Simulation summary

tetragonal Rb₂PuTa₂O₇ [I4/mmm, No. 139] by r²SCAN => Pu atomic magnetic moment μ(Pu) 5.02 μB
monoclinic K₂Co₃O₆ [C2, No. 5] by r²SCAN+U => Curie–Weiss temperature -38 K
trigonal Zr₃GeCN [P3̄m1, No. 164] by r²SCAN => intensity reflection coefficient at 450 nm 52 %, intensity reflection coefficient at 550 nm 57 %, intensity reflection coefficient at 633 nm 59 %, intensity reflection coefficient at 650 nm 59 %
monoclinic KOsOCl₄ [C2/m, No. 12] by r²SCAN+rVV10 => in-plane conduction-band effective mass 15 m₀, conduction-band density-of-states effective mass 9.1 m₀, effective DOS N_c (T = 300 K) 6.9e+20 per cm³, energy of the next same-spin conduction band above the lowest conduction band 0.56 eV, effective mass (holes) 0.91 m₀, hole mass m_h along the layers 0.62 m₀